| formula | space group | theory | remark | formation energy referenced to the Pm phases of ScGaAl2N4 and ScGaIn2N4 [meV atom⁻¹] |
|---|---|---|---|---|
| ScGaAlInN4 | #6 | LAK | doubtful: it includes the strain energy of another functional's geometry | 60.05 |